At the vdW-DF-cx level, ordered Mg₂.₅Cd₀.₅Zn₂Sn [I4/mmm] (+2.4% biaxial strain in the (001) plane) shows an average DOS within approximately ±0.4 eV of the Fermi level of 0.356 states/eV per atom.

At the r²SCAN level, GaSbS₂ [P2/c] shows an average DOS within approximately ±0.4 eV of the Fermi level of 0.122 states/eV per atom and a max. Γ phonon freq. (computed cell) of 349.7 1/cm.

According to r2SCAN+SOC, ZrPdPt₇ [Fmm2] has an average DOS within approximately ±0.4 eV of the Fermi level of 0.807 states/eV per atom and an energy relative to the composition-weighted average of ZrPt₈ and ZrPd₈ in their I4/mmm forms of -12.17 meV/atom.

According to r²SCAN, Ti₂ZnN [Cmcm] has an average DOS within approximately ±0.4 eV of the Fermi level of 0.510 states/eV per atom.

According to TM, AlIn₃NPAs₂ [Amm2] has an average DOS within approximately ±0.4 eV of the Fermi level of 0.158 states/eV per atom.

At the PBEsol level, La6As2PSb3 [C2/m] shows an average DOS within approximately ±0.4 eV of the Fermi level of 0.231 states/eV per atom, a max. Γ phonon freq. (computed cell) of 206.6 1/cm and an energy relative to the composition-weighted average of La₂AsSb and La₂PSb in their R3̄m forms of 1.068 meV/atom.

At the rev-vdW-DF2 level, HfTiN2 [R-3m] shows an average DOS within approximately ±0.4 eV of the Fermi level of 0.392 states/eV per atom.

According to HSE06, ThCr2Si2-type GdIr₂Si₂ (+1% biaxial strain in the (001) plane) has an average DOS within approximately ±0.4 eV of the Fermi level of 0.245 states/eV per atom, a maximum local spin moment of 7.140 Bohr magnetons, a strain-induced change in total energy of 4.279 meV/atom and an average in-plane stress (σxx + σyy)/2 (tensile > 0) of 4.089 GPa.

According to LDA, W₃V [Fm3̄m] has an average DOS within approximately ±0.4 eV of the Fermi level of 0.463 states/eV per atom.

At the optPBE-vdW level, Ti₂MoRuN₂ [Imm2] shows an average DOS within approximately ±0.4 eV of the Fermi level of 0.660 states/eV per atom.

According to PBEsol, ordered Mg₀.₃₇₅Hg₀.₃₇₅Zn₀.₂₅O [P4mm] (on the lattice of Mg3Cd3Zn2O8) has an average DOS within approximately ±0.4 eV of the Fermi level of 0.083 states/eV per atom.

At the PBEsol level, Sr₂AgAuCu₂Si₄ [C222] shows an average DOS within approximately ±0.4 eV of the Fermi level of 0.322 states/eV per atom, a Voigt–Reuss–Hill shear modulus of 52.02 GPa, an E_VRH of 131.6 GPa, a max. Γ phonon freq. (computed cell) of 377.6 1/cm, an energy relative to the composition-weighted average of SrAuCuSi₂ and SrAgCuSi₂ in their I4̄m2 forms of -0.738 meV/atom and a VRH Poisson's ratio of 0.265.

At the SCAN level, ordered Ta₀.₅Nb₁.₅BC [Cm] shows an average DOS within approximately ±0.4 eV of the Fermi level of 0.346 states/eV per atom.

At the r²SCAN level, La₃Y₃Zn₃AlGa₂ [Imm2] shows an average DOS within approximately ±0.4 eV of the Fermi level of 0.686 states/eV per atom, a max. Γ phonon freq. (computed cell) of 229.4 1/cm and an energy relative to the composition-weighted average of LaYZnAl and LaYZnGa in their F4̄3m forms of -1.420 meV/atom.

According to LDA, ordered Hf₀.₂₅Zr₀.₇₅Se₁.₅Te₀.₅ [P3m1] (+1.5% biaxial strain in the (0001) plane, other dimensions held) has an average DOS within approximately ±0.4 eV of the Fermi level of 0.243 states/eV per atom.

According to WC, BaInGe [Pnma] has an average DOS within approximately ±0.4 eV of the Fermi level of 0.342 states/eV per atom.

At the r2SCAN+rVV10 level, Ca₆Ni₃Pd₂Rh [Immm] shows an average DOS within approximately ±0.4 eV of the Fermi level of 0.480 states/eV per atom and an energy relative to the composition-weighted average of Ca₂NiPd and Ca₂NiRh in their Fm3̄m forms of 2.876 meV/atom.

At the rev-vdW-DF2 level, Ge₃BiGaTe₆ [R3m] shows an average DOS within approximately ±0.4 eV of the Fermi level of 0.322 states/eV per atom.

According to BEEF-vdW, TaNi₂ [Cmmm] has an average DOS within approximately ±0.4 eV of the Fermi level of 1.192 states/eV per atom.

At the HSE06 level, ZrCuGa [P6̄m2] shows an average DOS within approximately ±0.4 eV of the Fermi level of 0.316 states/eV per atom, a Voigt–Reuss–Hill shear modulus of 85.39 GPa, an E_VRH of 209.1 GPa, an elastic stiffness c11 of 239.0 GPa, an elastic stiffness c12 of 81.40 GPa and an elastic stiffness c13 of 74.39 GPa.

According to AM05, Mo3Mn3Ir3Si2Ge [Imm2] (remark: doubtful) has an average DOS within approximately ±0.4 eV of the Fermi level of 0.417 states/eV per atom, a DOS spin polarization near EF of 28.67 % and a maximum local spin moment of 2.635 Bohr magnetons.

At the r²SCAN level, ordered Ba₃In₀.₅Ga₀.₅O₅ [I4̄2m] (+1.5% biaxial strain in the (001) plane) shows an average DOS within approximately ±0.4 eV of the Fermi level of 1.107 states/eV per atom, a strain-induced change in total energy of 2.651 meV/atom and an average in-plane stress (σxx + σyy)/2 (tensile > 0) of 1.458 GPa.

According to MS-B86bl, TaTi₅C₃N₃ [P4mm] has an average DOS within approximately ±0.4 eV of the Fermi level of 0.318 states/eV per atom.

According to PBEsol, TaVIr₂O₈ [Immm] has an average DOS within approximately ±0.4 eV of the Fermi level of 0.396 states/eV per atom, a DOS spin polarization near EF of 29.00 % and a maximum local spin moment of 0.851 Bohr magnetons.